Task: estimate the GGA-PBEsol result for Cr8TiTaHf2 [P-4m2].
Answer: second-order elastic constant C33 320.1 GPa, second-order elastic constant C44 90.22 GPa, Voigt-Reuss-Hill Poisson ratio ν_VRH 0.332, speed of sound (longitudinal, polycrystalline) 5.745 km s⁻¹, vt (polycrystal) 2.881 km s⁻¹ and elastic Debye temperature θD 401.5 K

Task: estimate the SOGGA result for HgCu2SiTe4 [Pmn21].
Answer: E_form -0.1 eV/atom

Task: estimate the r²SCAN result for Pt3Pd3Cr2 [Fmmm] (spins alternating (001) planes).
Answer: total magnetic moment per atom 0.0 μ_B/atom

Q: What does GGA-PBEsol give for CaZrO3 (calcium zirconate) [Cmcm]?
A: The orientationally averaged effective hole mass (harmonic average) is 0.959 m_e.

Task: estimate the MACE-MPA-0 (machine-learned potential) result for Al5Ni3PtCo [I4mm].
Answer: vt (polycrystal) 2.926 km s⁻¹ and elastic Debye temperature θD 422.0 K

Q: What does GGA-PBEsol give for Zn6AgCuMg [Cm] (-0.75% biaxial strain in the (010) plane)?
A: The volume per atom is 14 Å³ per atom.

Q: What does vdW-DF2 give for NiPtPdMn [Pmmm] (remark: doubtful: it includes the strain energy of another functional's geometry)?
A: The E_form is -0.1 eV/atom.

Task: estimate the LDA result for TiMoRu2 [P4/mmm] (-0.8% biaxial strain in the (100) plane).
Answer: mean Fermi velocity ⟨vF⟩ 4.146 10⁵ m/s

Q: What does r²SCAN+rVV10 give for Ga2RuHf [Cmcm] (on the lattice of HfCoGa2)?
A: The mean density of states in a window of roughly ±0.2 eV centred on EF is 0.675 states/eV per atom.

Q: What does WC give for TlLa3 [Pm-3m]?
A: The mean density of states in a window of roughly ±0.2 eV centred on EF is 1.409 states/eV per atom and the mean Fermi velocity ⟨vF⟩ is 2.962 10⁵ m/s.

Q: What does SevenNet-0 (machine-learned potential) give for IrRu7 [I4/mmm]?
A: The volume per atom is 14 Å³ per atom.

Task: estimate the PET-OMat-S (machine-learned potential) result for GaFeLa2C [P4/mmm].
Answer: Voigt–Reuss–Hill shear modulus 40.38 GPa, Young's modulus E in the Hill approximation 103.9 GPa, second-order elastic constant C11 148.3 GPa, second-order elastic constant C12 32.31 GPa, second-order elastic constant C13 34.73 GPa and second-order elastic constant C33 249.4 GPa

Task: estimate the r²SCAN result for AuSbAs [P213].
Answer: density ρ 9.544 g/cm³, average distance from each atom to its closest neighbor 2.652 Å, unit cell dimension a 6.495 Å and average of the 4 shortest interatomic distances from the Sb site 2.743 Å

Task: estimate the rVV10 result for C20H18N4 [P-1].
Answer: lowest zone-centre optic mode frequency (negative when imaginary) 61.28 cm^-1

Q: What does rVV10 give for In8CuCoNi2 [P422] (on the lattice of Ni2AgCuIn8)?
A: The mean density of states in a window of roughly ±0.4 eV centred on EF is 0.615 states/eV per atom.

Task: estimate the r²SCAN result for Hf2LiN3 [P-3m1].
Answer: E_form -1.8 eV/atom